Simulation summary

wurtzite ZnS (P63mc) was studied in HSE12s, where its theoretical VBM–CBM gap equals 3.63 eV. As measured, it has a band gap of 3.91 eV (2H, 2 K, gap at Gamma).

Within HISS+SOC, Ba2Nb2O7 (C2/m) is found to have a theoretical VBM–CBM gap of 6.58 eV.

Within DFT-HSE06, ordered AuInTe0.25Se1.75 (Pm, #6) is found to have a theoretical VBM–CBM gap of 2.16 eV.

Within DFT-HSE06, TaMnGe (P-62m) is found to have a theoretical VBM–CBM gap of 0.00 eV.

Within DFT-HSE06, the intermetallic Sc2AuGa3(11-20) surface (P3m1, #156) (10.8 Å thick film) is found to have a theoretical VBM–CBM gap of 0.00 eV.

the intermetallic Au2Al(100) surface (Pnma, #62) (6.8 Å thick film) was studied in DFT-HSE06, where its theoretical VBM–CBM gap equals 0.00 eV. In experiments on bulk Au2Al (phase not stated), the band gap is 0 eV (metallic, no gap).

Within PBEsol+DMFT, the (11-20) surface of TiMoC (R3m) (9.1 Å film) is found to have a theoretical VBM–CBM gap of 0.00 eV.

The (110) face of cesium technetium bromide (Cs2TcBr6) (Fm-3m, #225) (11.1 Å thick film) was studied in DFT-HSE06, where its theoretical VBM–CBM gap equals 0.00 eV.